rock salt yttrium arsenide
functional: r2SCAN
E_form: -1.84 eV atom⁻¹
expt.: formation enthalpy -77.4 kcal/mol (NaCl structure)

Sn3C2Ge (No. 36)
functional: PW91
remark: doubtful: it includes the strain energy of another functional's geometry
E_form: 0.71 eV atom⁻¹

InSc2N3 (No. 164)
functional: PBE
E_form: -1.15 eV atom⁻¹

vacancy-ordered double perovskite rubidium hexachlorostannate (No. 225)
functional: PBE+D3
E_form: -1.68 eV atom⁻¹
expt.: formation enthalpy -1529 kJ/mol (single crystal, 298 K)

Ru2CB (No. 166)
functional: PBE
remark: doubtful: it includes the strain energy of another functional's geometry
E_form: 0.43 eV atom⁻¹

RbInCuN2 (No. 115)
functional: SevenNet-0 (machine-learned potential)
E_form: 0.37 eV atom⁻¹

titanium dioxide (No. 152)
functional: PBE
remark: doubtful: it includes the strain energy of another functional's geometry
E_form: -2.98 eV atom⁻¹
expt.: TiO2 (tetragonal (β)): formation enthalpy -938 kJ/mol (298 K)

tetratantalum hafnium pentacarbide (No. 12)
functional: PBEsol
E_form: -0.77 eV atom⁻¹

PdAl2Sn2 (No. 164)
functional: PET-OMat-S (machine-learned potential)
E_form: -0.19 eV atom⁻¹

W2MoO9 (P4/mmm)
functional: r2SCAN
remark: doubtful: it includes the strain energy of another functional's geometry
E_form: -2.19 eV atom⁻¹

Sn2Ge5Si (P3m1)
functional: RPBE
remark: doubtful: it includes the strain energy of another functional's geometry
E_form: 0.11 eV atom⁻¹

Cd2SeTe (No. 160)
functional: SevenNet-0 (machine-learned potential)
E_form: -0.54 eV atom⁻¹

Zr3HfO8 (No. 166)
functional: revPBE
E_form: -3.37 eV atom⁻¹

Pb2SnTiO6 (Amm2)
functional: r2SCAN
remark: doubtful: it includes the strain energy of another functional's geometry
E_form: -2.13 eV atom⁻¹

Cr5B2Si (No. 140)
functional: LDA
remark: doubtful: it includes the strain energy of another functional's geometry
E_form: -0.42 eV atom⁻¹

Ga2InN2Sb (No. 156)
functional: LAK
remark: doubtful: it includes the strain energy of another functional's geometry
E_form: -0.07 eV atom⁻¹